{"formula": "MnNbRu2", "sg": "P4/mmm", "xc": "DFT-r2SCAN", "magnitude of the Mn quadrupole coupling constant [MHz]": 8.06, "highest Mn NQR frequency [MHz]": 2.41, "ruthenium electric field gradient (V_zz) [×10²¹ V/m²]": -5.32, "(V_xx − V_yy)/V_zz at the Ru site": 0.08, "magnitude of the Ru quadrupole coupling constant [MHz]": 59.2, "highest Ru NQR frequency [MHz]": 17.7}
{"formula": "Br6InK2Np", "sg": "P21/c", "xc": "r2SCAN+U", "magnitude of the In quadrupole coupling constant [MHz]": 20.9, "highest In NQR frequency [MHz]": 3.36}
{"formula": "Ca8Mg2Ni", "sg": "C2/m", "xc": "DFT-r2SCAN", "magnitude of the Ni quadrupole coupling constant [MHz]": 21.9, "highest Ni NQR frequency [MHz]": 11.1}
{"formula": "Ge2Nb5Sb", "sg": "I4/mcm", "xc": "DFT-r2SCAN", "magnitude of the Sb quadrupole coupling constant [MHz]": 106, "highest Sb NQR frequency [MHz]": 31.8}
{"formula": "C8H7NO2S", "sg": "P21/c", "xc": "r2SCAN+rVV10", "magnitude of the S quadrupole coupling constant [MHz]": 14.0, "highest S NQR frequency [MHz]": 7.04}
{"formula": "AlCoF5", "sg": "C2/m", "xc": "r2SCAN+U", "magnitude of the Al quadrupole coupling constant [MHz]": 2.10, "highest Al NQR frequency [MHz]": 0.628}
{"formula": "Ca3Mg3Zn2", "sg": "P-62m", "xc": "DFT-r2SCAN", "magnitude of the Mg quadrupole coupling constant [MHz]": 7.04, "highest Mg NQR frequency [MHz]": 2.05, "zinc electric field gradient (V_zz) [×10²¹ V/m²]": 2.79, "(V_xx − V_yy)/V_zz at the Zn site": 0.00, "magnitude of the Zn quadrupole coupling constant [MHz]": 8.23, "highest Zn NQR frequency [MHz]": 2.47}
{"formula": "Na2BaTa2O7", "sg": "I4/mmm", "xc": "DFT-r2SCAN", "magnitude of the Ba quadrupole coupling constant [MHz]": 22.9, "highest Ba NQR frequency [MHz]": 11.4, "tantalum electric field gradient (V_zz) [×10²¹ V/m²]": -9.80, "(V_xx − V_yy)/V_zz at the Ta site": 0.00, "magnitude of the Ta quadrupole coupling constant [MHz]": 751, "highest Ta NQR frequency [MHz]": 161}
{"formula": "Ga3La10Sb3", "sg": "P-62m", "xc": "DFT-r2SCAN", "magnitude of the Sb quadrupole coupling constant [MHz]": 99.7, "highest Sb NQR frequency [MHz]": 29.4}
{"formula": "Sr2Pt3CuZn4", "sg": "P-4m2", "xc": "DFT-r2SCAN", "magnitude of the Cu quadrupole coupling constant [MHz]": 25.8, "highest Cu NQR frequency [MHz]": 12.9}
{"formula": "MnGa2S4", "sg": "I-42m", "xc": "DFT-r2SCAN", "magnitude of the Ga quadrupole coupling constant [MHz]": 1.94, "highest Ga NQR frequency [MHz]": 0.973, "sulfur electric field gradient (V_zz) [×10²¹ V/m²]": -10.8, "(V_xx − V_yy)/V_zz at the S site": 0.61, "magnitude of the S quadrupole coupling constant [MHz]": 18.2, "highest S NQR frequency [MHz]": 9.65}
{"formula": "O6RbSbSe", "sg": "P312", "xc": "DFT-r2SCAN", "magnitude of the O quadrupole coupling constant [MHz]": 8.90, "highest O NQR frequency [MHz]": 2.46}
{"formula": "NbVAs2", "sg": "Pnma", "xc": "DFT-r2SCAN", "magnitude of the V quadrupole coupling constant [MHz]": 2.92, "highest V NQR frequency [MHz]": 0.625}
{"formula": "CuNi5Zn3", "sg": "P-62m", "xc": "DFT-r2SCAN", "magnitude of the Zn quadrupole coupling constant [MHz]": 3.82, "highest Zn NQR frequency [MHz]": 1.07}
{"formula": "Cu6TiNbTe8", "sg": "P-4m2", "xc": "r2SCAN+rVV10", "magnitude of the Nb quadrupole coupling constant [MHz]": 1.35, "highest Nb NQR frequency [MHz]": 0.225}
{"formula": "MoTaW14", "sg": "Cmmm", "xc": "DFT-r2SCAN", "magnitude of the Mo quadrupole coupling constant [MHz]": 1.33, "highest Mo NQR frequency [MHz]": 0.394}
{"formula": "Ho5PdSb2", "sg": "Pnma", "xc": "r2SCAN+rVV10", "magnitude of the Sb quadrupole coupling constant [MHz]": 73.3, "highest Sb NQR frequency [MHz]": 20.0}
{"formula": "BrCl5Rb2Tc", "sg": "I4mm", "xc": "r2SCAN+rVV10", "magnitude of the Tc quadrupole coupling constant [MHz]": 3.75, "highest Tc NQR frequency [MHz]": 0.626, "bromine electric field gradient (V_zz) [×10²¹ V/m²]": 31.5, "(V_xx − V_yy)/V_zz at the Br site": 0.00, "magnitude of the Br quadrupole coupling constant [MHz]": 235, "highest Br NQR frequency [MHz]": 118}
{"formula": "BaLaNi2Ge4", "sg": "Amm2", "xc": "DFT-r2SCAN", "magnitude of the La quadrupole coupling constant [MHz]": 16.3, "highest La NQR frequency [MHz]": 3.35}
{"formula": "C15H16INO3", "sg": "P21", "xc": "r2SCAN+rVV10", "magnitude of the I quadrupole coupling constant [MHz]": 1850, "highest I NQR frequency [MHz]": 554}
{"formula": "NaMgAlCl6", "sg": "P-31c", "xc": "DFT-r2SCAN", "magnitude of the Mg quadrupole coupling constant [MHz]": 1.28, "highest Mg NQR frequency [MHz]": 0.383, "aluminum electric field gradient (V_zz) [×10²¹ V/m²]": -0.02, "(V_xx − V_yy)/V_zz at the Al site": 0.00, "magnitude of the Al quadrupole coupling constant [MHz]": 0.070, "highest Al NQR frequency [MHz]": 0.021}
{"formula": "Cs2LiNp3O12", "sg": "R-3m", "xc": "DFT-r2SCAN", "magnitude of the Li quadrupole coupling constant [MHz]": 0.020, "highest Li NQR frequency [MHz]": 0.010, "neptunium electric field gradient (V_zz) [×10²¹ V/m²]": 115, "(V_xx − V_yy)/V_zz at the Np site": 0.16}
{"formula": "HLaNiSi", "sg": "P4/nmm", "xc": "DFT-r2SCAN", "magnitude of the Ni quadrupole coupling constant [MHz]": 1.81, "highest Ni NQR frequency [MHz]": 0.906, "silicon electric field gradient (V_zz) [×10²¹ V/m²]": 2.06, "(V_xx − V_yy)/V_zz at the Si site": 0.00, "hydrogen electric field gradient (V_zz) [×10²¹ V/m²]": -0.02}
{"formula": "C28H24N2O4S2", "sg": "P-1", "xc": "r2SCAN+rVV10", "magnitude of the S quadrupole coupling constant [MHz]": 7.84, "highest S NQR frequency [MHz]": 3.95}